* outward diffusion of O at the Al/Co-terminated CoAl(110) surface, the most weakly bound atom of an adsorbed layer of 4.4 O atoms/nm² (3 per cell), with the others left on the surface, from its most stable site up to 2.15 Å deep to that on the surface: RPBE + harmonic transition-state theory on rescaled rev-vdW-DF2 geometries and vibrations (remark: not checked against measurements; a lower route may have been missed; the saddle leads to a state with another adatom moved) log₁₀(k/s⁻¹) at 200 °C 7.6, log₁₀(k/s⁻¹) at 300 °C 8.5, log₁₀(k/s⁻¹) at 400 °C 9.2
* HfZrO4 (Pc), C on O's site next to W on Hf's site, polar orthorhombic phase, Hf and Zr in alternate (001) planes, charge -1, spin 1/2, on the O site with 1 Hf and 2 Zr at a mean 2.11 Å, about C1 symmetry, nucleus: O with 1 Hf at 2.04 Å, 1 W at 2.09 Å and 1 Zr at 2.11 Å, 2.09 Å from the atom with the most spin: PBEsol on HSE06 geometries ¹⁷O isotropic hyperfine coupling constant -1.41 MHz, anisotropic part b of the ¹⁷O hyperfine interaction (A∥ = a_iso + 2b) -5.10 MHz, ¹⁷O quadrupolar coupling constant CQ -2.24 MHz, Voronoi atomic spin population ρ 0.054 electrons
* aqueous conversion of [Ti(C2O4)3]²⁻ (distorted octahedral, singlet, ligand bound by 6 carboxyl O) to [Ti(C2HO4)(C2O4)2(OH)]²⁻ (octahedral, singlet, ligand bound by 5 carboxyl O, protonated at carboxyl O), balanced by liquid water; ligand, in any protonation state: oxalate: r²SCAN-D4/SMD//B3LYP-D4 with no outer waters (remark: not checked against measurements) standard Gibbs energy change at 25 °C 27.8 kJ/mol
* adsorbed CH3NCH2 on Si-terminated Mo5Si3(110): rev-vdW-DF2 ΔE_ZPE upon adsorption 0.08 eV, net Bader charge of the adsorbate -1.04 e, adsorption-induced work function shift Δφ for a surface area of 1.01 nm² per adsorbate -0.43 eV, largest harmonic frequency of the adsorbed species 3008 cm^-1
* otherwise Cl-terminated Si(001)-(2×1), reaction GeH3SiH3(g) → GeH3* + SiH3* (dissociative adsorption) at the two atoms of one dimer (bare Si and bare Si), cell area 2.36 nm²: r²SCAN+rVV10 (remark: not checked against measurements) adsorption energy prior to reaction (negative values indicate binding) -0.79 eV, final-state energy referenced to the separated reactants -2.66 eV
* initially bare α-quartz SiO2(0001), closed by siloxane bridges, then modified (added HCl: 3.5 per nm²), recoil ejection of H from the surface, kick along the outward normal to the H atom, which has 1 H-O bond to the surface and is outermost, 1.44 nm² cell at 0 K: r²SCAN molecular dynamics (remark: not checked against measurements) estimated outward kinetic energy of the ejected H atom after a recoil of 5.906 eV 0.23 eV, estimated outward kinetic energy of the ejected H atom after a recoil of 7.933 eV 2.30 eV
* amorphous In-Zn oxide (In:Zn = 1:1), O atom (bonded to 2 In and 2 Zn; 3.90 Å from the defect) at interstitial H (charge -1; as a hydroxyl; nearest metals In at 2.6 Å, Zn at 2.6 Å, In at 2.6 Å, In at 2.9 Å and Zn at 2.9 Å): HSE06 on r²SCAN geometries (remark: such values missed their lab check; a learned potential made the glass; metals trap two of the electrons, and in HSE06 such forms are almost never as stable as charge +1; includes a lasting rearrangement of the glass; the sign means little, as η is near 1) ¹⁷O quadrupole coupling constant (C_Q) -3.44 MHz
* SiH4/NbSi2(10-12) (Si termination, CH3O precoverage 7.8 nm⁻²), supercell area of 1.53 nm²: RPBE//rev-vdW-DF2 (remark: the same calculation in rev-vdW-DF2 missed its lab check on clean surfaces; the surface itself rearranges; an adsorbed state may be short-lived; it may split as it lands) adsorption energy E_ads (negative = bound) 0.09 eV
* ZrSiO4 (I41/amd), Y-vacancy pair (Y_{Zr}–V_{O}), lowest-energy configuration for each charge state: r²SCAN (remark: not checked against measurements) minimum principal component of the elastic dipole tensor, charge state -1, Fermi level at the valence band maximum (positive for expansion) 2.5 eV, second-largest principal value of the elastic dipole tensor Pij at q = -1 with the Fermi level at the valence band edge (positive sign for expansion) 7.2 eV, elastic dipole tensor, max. principal value (q = -1, EF at VBM, > 0 for expansion) 8.1 eV
* Si2CN4 (Aea2), Y substitutional on Si: HSE (remark: not checked against measurements) zero-phonon energy for electron capture at a centre of charge 0 4.98 eV, dFC (electron capture, initial charge state 0) 1.13 eV, ⟨ħω⟩ (e⁻ capture, initial q = 0) 91 meV, classical electron capture barrier ΔEb (initial charge 0) 3.27 eV, Eem (radiative e⁻ capture, initial charge 0) 3.85 eV, free-to-bound emission linewidth at 300 K (electron capture in charge state 0) 0.78 eV
* diamond (C), N-S pair (N_{C}–S_{C}), charge +2, spin 1/2, about C3v symmetry, nucleus: C with 3 C at 1.52 to 1.53 Å and 1 S at 1.68 Å, 2.95 Å from the atom with the most spin, mean of 3 alike: HSE smallest-magnitude principal component of the carbon-13 HFC tensor -3.73 MHz, ¹³C hyperfine tensor eigenvalue with the second-largest absolute value -7.81 MHz, A(¹³C) principal value (largest in magnitude) -8.23 MHz, core polarisation term of the ¹³C isotropic HFCC 1.13 MHz
* Al(111) (clean surface), Al atom (in C4H10AlO; bonded to O and C, and to 2 Al of the surface) of the adsorbed product of the step AlMe2(OiPr) → AlMe(OiPr)* + Me*, coverage 0.91 × 10¹⁴ cm⁻²: RPBE ΔSCF on r²SCAN+rVV10 geometries (remark: its lab check passed, but had no case like this; the product may have lower forms) Al 2p3/2 binding energy (referenced to the Fermi level, calibrated to one measured line) 73.00 eV, Al 2p3/2 binding energy shift relative to the substrate peak 0.35 eV
* reaction Ru(chd)(CO)* → Ru(chd)* + CO* on Ru/Si-terminated CsCl-type RuSi(110) precovered with 14.4 Si per nm², 0.97 nm² cell, chd: 1,3-cyclohexadiene: optB88-vdW//rev-vdW-DF2 (remark: the same calculation in rev-vdW-DF2 missed its lab check on clean surfaces' barriers; the surface itself rearranges; an adsorbed state may be short-lived; the saddle has no imaginary mode on a rigid slab) reverse activation barrier from the separately adsorbed products 1.01 eV
* dissociation of adsorbed NH into adsorbed H and N on Al-terminated Ni2Al3(10-11): rev-vdW-DF2 breaking N-H bond distance at the TS 1.46 Å, modulus of the imaginary harmonic frequency of the transition structure on a rigid slab 1565 cm^-1, transition-state net Bader charge of the adsorbate -2.35 e, ΔZPE‡ (forward) -0.18 eV
* RuAl(110) with 1.0 F per nm² on its terrace, etch step *RuF + *F → RuF2(g) (the Ru is an adatom, and takes F from the terrace), 1.00 nm² cell: r²SCAN+rVV10 (remark: not checked against measurements; r2SCAN+rVV10's magnetism here may be an artefact; the open-shell product is less sure) max_(i<j) (Ej − Ei) along the reaction path, including desorption 4.54 eV
* MoOF4 adsorbed on the Mo(110) surface precovered with 10.7 × 10^14 Si atoms/cm², supercell area of 1.12 nm²: optB88-vdW//rev-vdW-DF2 (remark: the same calculation in rev-vdW-DF2 missed its lab check on clean surfaces; it may split as it lands; it binds differently on the clean surface) change in adsorption energy relative to the clean surface (positive = weaker binding) 2.74 eV
* InN (P63mc), B4 structure, fully relaxed (pure) shear in the (0001)[2-1-10] system: r²SCAN ΔV/V0 at shear strain γ = 21% -1.6 %, ΔV/V0 at shear strain γ = 24.5% -2.3 %, ΔV/V0 at shear strain γ = 28% -3.2 %, ΔV/V0 at shear strain γ = 29.8% -3.7 %, ΔV/V0 at shear strain γ = 31.5% -4.2 %
* second intermediate (Int2) in aqueous OH⁻ cleavage of the Si-Si bond in the SiF3-SiH2OH silicon cluster model, 3 further explicit waters, etchant at 1 mol/L, associative path; at this point: with the bond broken and a new group on the center: ωB97M-V/SMD//B3LYP-D4 q_IAO(central Si) 2.00 e, net atomic charge of the leaving Si from IAO population analysis 0.14 e
* near-interface V_Ga, fully strained (pseudomorphic) Al0.25Ga0.75N on GaN(0001), 6.2 Å deep in GaN from interface 1, the Ga-polar (0001) face of GaN in contact with Al0.25Ga0.75N, 4-fold N coordinated: HSE (remark: one site in one model; the defect moves or rebonds away from this site; a broken-symmetry spin state; this method missed its lab check) defect effective U parameter centered on charge state +2 0.08 eV, defect effective U parameter centered on charge state +1 -0.25 eV
* CHCHCH adsorbed on Ir(100): r²SCAN+rVV10//rev-vdW-DF2 (remark: the same calculation in rev-vdW-DF2 missed its lab check) E_f (vs. CH4(g), H2(g)) 1.72 eV
* interstitial O near the interface of amorphous HfO2 on amorphous Al2O3, 3.2 Å into the amorphous HfO2 from interface 2, bonded to 1 Al + 1 Hf + 1 O at charge +2, bonded to 1 Al + 2 Hf at charge -2: r²SCAN (remark: one site in one model; includes a wider rearrangement of the stack; not converged with the cell's size; its depth differs with its charge; the same calculation in HSE06 missed its lab check) defect effective U parameter centered on charge state +1 0.74 eV
* α-quartz GeO2 (P3121), O vacancy, N↑ − N↓ equivalent to 0 μB at q = +2 and 1 μB at q = +1: HSE (remark: one charge is never the lowest (negative U); one vibration describes it poorly; such values missed their lab check) Huang–Rhys factor S for relaxation in charge state +2 from the geometry of charge state +1 87, accepting-mode phonon energy ħΩ for charge state +2, along the +2/+1 configuration coordinate 23 meV, accepting-mode phonon energy ħΩ for charge state +1, along the +2/+1 configuration coordinate 24 meV, luminescence band width at 0 K for capture of a hole by the defect with charge +1 0.49 eV
* O vacancy near the interface of a nitrided SiO2 film on Si(110), depth 3.4 Å from interface 1 into amorphous SiO2, site bonded to 2 Si, EF at VBM(Si), relative to gas-phase O2 molecules: HSE (remark: one site in one model; not checked against measurements) defect formation energy in charge state +2 6.95 eV, defect formation energy in charge state +1 7.00 eV, defect formation energy in charge state 0 5.55 eV
* monoclinic ZrO2 (P21/c), Ca on Zr's site next to Si on Zr's site, charge -1, spin 1/2, about C1 symmetry, nucleus: Zr with 7 O at 2.07 to 2.28 Å, 2.18 Å from the atom with the most spin: r²SCAN on HSE06 geometries (remark: this charge is never the stable one; the isotropic part lacks core polarization; in a test radical the isotropic part was over 25% off the all-electron value) b(⁹¹Zr) (axial hf coupling, A∥ = a + 2b) -2.00 MHz
* In-Zn-O in the amorphous phase (In:Zn at. ratio 5:1), O atom (neighbours In at 2.06 Å (which has 5 O), In at 2.10 Å (5 O), In at 2.15 Å (6 O)), quenched structure 3, no defects, broadening of 1 eV, energy axis shifted so the ZnO peak matches experiment: r²SCAN with half a core hole (remark: not checked against measurements; a learned potential made the glass) O K-edge absorption intensity at the top of peak 1 of 3 (as a cross section) 0.88 Mb, O K-edge absorption cross section at the 2nd of 3 peaks 0.83 Mb, peak absorption cross section σ_peak at the oxygen K edge (3rd peak out of 3) 0.88 Mb
* the reaction CH3NCH2* → CH3NCH* + H* on Al-terminated D023-ZrAl3(110): RPBE//rev-vdW-DF2 activation energy (Ea) relative to the adsorbed reactant state 0.76 eV, apparent activation barrier, referenced to the gas-phase reactant 0.10 eV
* Rh at the coincidence interface of Mo(001) with TiN(001), one solute atom per 0.79 nm², matched at 8:9 surface cells, rotated by 45°, TiN strained by -0.7% and -0.7%: GGA-PBEsol (remark: the same calculation in r2SCAN missed its lab check; an idealized interface, with no sites tried inside the TiN) solute-induced change in the work of separation per solute atom in the Rice-Wang model, solute on the TiN side after fracture (negative = embrittling) 4.09 eV
* La substituting for Nb in amorphous Ni60Nb40, mean value over the sites sampled: RPBE on r²SCAN geometries (remark: not checked against measurements; a learned potential made the glass; only 2 sites gave a value) substitutional defect formation energy (bulk La and bulk Nb reservoirs) 1.13 eV
* amorphous In-Ga-Zn-O (In:Ga:Zn = 3:1:1), O atom (bonded to 3 In and 1 Ga at 2.06 to 2.32 Å), quenched structure 5, no defects: r²SCAN with semicore states (remark: such values missed their lab check; a learned potential made the glass) ¹⁷O quadrupole coupling constant (C_Q) -1.37 MHz
* polar orthorhombic Pca21 phase of ZrO2 with selenium on 3.12% of the anion sites, fully relaxed Zr32O62Se2 supercell, single-domain, x_1 along the long axis and x_3 along P, with P referenced to fluorite: HSE (remark: not checked against measurements) piezoelectric charge coefficient (d33) -1.9 pm/V, piezoelectric charge coefficient (d31) -2.7 pm/V, piezoelectric charge coefficient (d32) -5.1 pm/V, piezoelectric charge coefficient (d15) -4.1 pm/V, piezoelectric charge coefficient (d24) 10.1 pm/V, d33,f with in-plane substrate clamping, along c -4.43 pm/V
* interstitial H in a-InGaZnO4 at a reduced density of 5.24 g/cm³, 168-atom supercell, sample 5: HISS + transition-state theory with r²SCAN prefactors (remark: a learned potential made the glass; the activation energy is too high, to judge by measurements) Arrhenius activation energy of the defect diffusivity (q = +1, 100–400 °C) 1.19 eV, log10 of the pre-exponential factor of the diffusion coefficient in cm²/s, q = +1, from 100 to 400 °C -1.2
* Sn atom inserted into amorphous Zr2Al2O7, averaged over the lowest-energy site in each cell: DD-PBE0 on r²SCAN geometries (remark: not checked against measurements; a learned potential made the glass; a charge between them is left out, as it didn't stay on the guest) transition level (0/+2) above Ev 4.34 eV